Computed values

Formula  Symmetry  Method  Distance to the next valence band [eV]
Ge1 H4 K4 N2 O3  P2₁/c, no. 14  r2SCAN meta-GGA  0.00